DFT results

amorphous SiO2 with 4.1 OH/nm², band of the rock of CH2 bonded to C and N (mixed with the rock of CH3 bonded to C; 2 modes per cell) at the reacting site after the step O-H* + SiMe3(NEt2) → O-SiMe2(NEt2)* + CH4, computational cell 1.5 nm² in area by r²SCAN+rVV10 (remark: such values missed their lab check in r2SCAN+rVV10; one small patch, and a learned potential made the glass; the product may have lower forms) -> intensity-weighted band center in the harmonic approximation 787 cm^-1, harmonic vibrational frequency upon H-to-D isotopic substitution 587 cm^-1